DFT results

## Te2V, sheet
PW91 results
remark: doubtful
density of states within about 0.2 eV of the Fermi energy: 0.551 states/eV per atom
max. atomic spin moment ms: 1.101 μ_B